We ran ωB97M(2) with measured sublimation enthalpies and rev-vdW-DF2's formation energy of the solid on the reaction Ti(CH3CH(CH3)O)4(g) + Al(C2H5)3(g) → TiAl(s) + 15/4 CH3CH(CH3)OH(g) + 1/4 CH3CHCH2(g) + 23/8 C2H4(g) + 1/4 CO(g) (remark: the same calculation in ωB97M-V missed its lab check) and found that its reaction enthalpy at 298 K is 6.11 eV.
We ran RPBE on rescaled r2SCAN geometries on brittle cleavage parallel to the (111) crystallographic plane of NiGa (Pm-3m) (with a stepped cut in a cell of 4.07 × 7.05 Å) (remark: not checked against measurements) and found that its relaxed work of separation W_sep for the lowest-energy structure found with r2SCAN (both surfaces combined) is 2.08 J m⁻².
When a N3≡Ga• dangling bond near the SiO2/GaN polar-face interfaces (0.7 Å into the GaN from interface 1, the Ga face, (0001), of GaN against SiO2, total charge 0, reaction: among the atoms of Ga-H + HF, a step that breaks Ga-O and F-H and forms Ga-F and H-H) is calculated with HSE06 hybrid DFT (remark: one path at one site in one model; a more direct path may be much lower; the H2 is bound to the site; an end point may not be fully relaxed; the top is that of the reactants' approach, before the bond breaks; more than one step, with one saddle converged; not checked against measurements), the ΔE_TS relative to a lone neutral passivated DB and HF gas is 0.28 eV.
We ran HSE06 on r2SCAN geometries on a primary knock-on hafnium atom in hafnium(IV) oxide (monoclinic baddeleyite structure, axes a < b < c, β = 99°, bonded to 7 O, 192-atom cell at 0 K, kicked about 3° off [010], 38° from pointing at a bonded neighbour, on a line that passes 1.3 Å from the O atom 1.6 Å ahead, one trajectory after a recoil of 42.8 eV) (remark: not checked against measurements) and found that its highest potential energy of any trajectory frame, referenced to the ideal crystal is 29.54 eV.
We ran a mean-field microkinetic model on r2SCAN+rVV10//rev-vdW-DF2 (worse than guessing on published processes) on sequential thermal exposure of Co/Si-terminated CoSi(100) to the amidinate Co(iPr-amd)2 and then SiH3Cl for CoSi ALD (doses: 10 Pa for 2 s then 100 Pa for 10 s, with 5 s purges, iPr-amd: N,N'-diisopropylacetamidinate) (remark: this model missed its lab check; growth from the precursor alone may be false; the precursor already loosens a ligand as it lands; the model has no sink for the precursor's carbon, so any that stays limits growth; some by-products' volatility is assumed; the precursor may be bound too weakly, as this method favours another spin; the slab's lower magnetic state isn't used; no growth of CoSi, with solid SiC favoured; that may be false, as this functional puts deposition too far uphill) and found that its net growth per cycle (GPC) of Co at 300 °C is 0.00 atoms/nm², its net growth per cycle (GPC) of Si at 300 °C is 0.00 atoms/nm², its net growth per cycle (GPC) of Co at 400 °C is 0.00 atoms/nm² and its net growth per cycle (GPC) of Si at 400 °C is 0.00 atoms/nm².
We ran HSE06 on r2SCAN geometries on an O atom (bonded to 4 Zn; 3.27 Å from the defect) at interstitial H (charge +1; as a hydroxyl; nearest metals Zn at 2.4 Å, Zn at 2.4 Å, Zn at 2.4 Å, Ga at 2.6 Å and Zn at 2.8 Å) in gallium zinc oxide (amorphous, 1 Ga per 2 Zn) (remark: such values missed their lab check; a learned potential made the glass; includes a lasting rearrangement of the glass) and found that its C_Q (e²qQ/h) of ¹⁷O is -2.19 MHz.
When rock salt ZnO with Se on 8.33% of the anion sites (stress-free, Zn48O44Se4 cell) is calculated with DFT (PBEsol) (remark: the same calculation in r2SCAN+rVV10 missed its lab check), the energy relative to the wurtzite phase is 287.5 meV per formula unit.
When the Hf vacancy neighboring F incorporated on the O sublattice in zircon-type hafnium(IV) silicate (charge 0, spin 1/2, about C1 symmetry, nucleus: Hf with 8 O at 1.97 to 2.39 Å, 2.39 Å from the atom with the most spin) is calculated with HSE06 hybrid DFT (remark: this charge is never the stable one; the isotropic part lacks core polarization), the hafnium-177 hyperfine interaction tensor eigenvalue closest to zero is -10.2 MHz, the hafnium-177 hyperfine interaction tensor eigenvalue with the middle absolute value is -10.6 MHz and the largest-magnitude principal value of the ¹⁷⁷Hf hyperfine tensor is -11.7 MHz.